- zinc-blende GaAs, H interstitial defect (Hᵢ), defect charge of -1: r2SCAN (remark: such values missed their lab check; one k-point can split like atoms by about 0.3 eV) initial-state As 3d binding-energy shift from the perfect crystal (mean over 3 atoms 2.9 Å from the defect's centre, the lower in value of 2 sorts there) -0.39 eV, initial-state As 3d binding-energy shift from the perfect crystal (mean over 3 atoms 2.9 Å from the defect's centre, the higher in value of 2 sorts there) -0.23 eV, initial-state As 3d binding-energy shift from the perfect crystal (one atom 4.6 Å from the defect's centre) -0.64 eV